Simulation summary

We ran r2SCAN on an O vacancy in amorphous In-Ga-Zn oxide (In:Ga:Zn = 1:3:6) (154-atom sample no. 5, Fermi level at the conduction band minimum, against ½O2) (remark: a learned potential made the glass; not checked against measurements) and found that its formation plus migration energy for long-range diffusion, from the lowest-energy site, charge state +2 is 3.83 eV.

We ran HSE06 on r2SCAN geometries on a Ga atom (bonded to 4 O at 1.84 to 1.91 Å) in a-GaZnO (Ga:Zn = 5:1) (defect-free, melt-quenched sample 2) (remark: such values missed their lab check; a learned potential made the glass) and found that its gallium-71 quadrupolar coupling C_Q is 35.9 MHz.

We ran ωB97M-V/SMD//B3LYP-D4 with 12 explicit outer waters on [Mg(C$_{3}$H$_{2}$O$_{4}$)(H$_{2}$O)$_{4}$] dissolved in water (octahedral, singlet, ligand bound by 2 carboxyl O; ligand, in any protonation state: malonate) and found that its total charge on the outer waters from IAO population analysis is 0.06 e.

We ran r2SCAN on the (30$\bar{3}$7)[1$\bar{2}$10] STGB in hcp Ru (remark: this method missed its lab check) and found that its GB energy is 1.579 J m-2 and its V$_{xs}$/A is 0.18 Å.